Computed values

## CN2Ta2 (space group P-3m1), compare: mixture
RPBE against the same mixture results
energy above the competing-phase mixture (RPBE): 260 meV per atom

## MgAsBr2 (space group P-3m1)
r2SCAN+rVV10 results
density: 4.09 g/cm^3
ΔE vs. competing phases: 24 meV per atom
cohesive energy: 3.22 eV per atom

## AuC2NaO6 (space group Cmme)
DFT-r2SCAN results
cell volume per atom: 18 A^3/atom

## CoH6Mg2 (space group Fm-3m)
DFT-r2SCAN results
density: 2.95 g/cm^3
cohesive energy: 2.70 eV per atom
D(E_F): 0.12 per eV per atom

## Li2Ni3O8Ru (space group R-3)
r2SCAN+U results
density: 4.99 g/cm^3

## Br3RaRb (space group Pnma)
DFT-r2SCAN results
cell volume per atom: 39 A^3/atom

## BO3Tl (space group Pnma)
r2SCANh results
magnetization M: 0.0 μ_B/atom

## CsZnGaS3 (space group C2221)
DFT-r2SCAN results
cell volume per atom: 28 A^3/atom